Computed values

Formula & Symmetry & Case & Theory & Remark & Result \\
\hline
trigonal HfSiC$_{2}$ & P3m1 & with the lattice vectors of TiSiC$_{2}$ & HSE06 & - & theoretical smallest direct gap 1.994 eV \\
tetragonal Nb$_{2}$Si$_{2}$C$_{3}$ & I4/mmm & - & SevenNet-0 (machine-learned potential) & without LO-TO splitting & top optical phonon 806 cm⁻¹ \\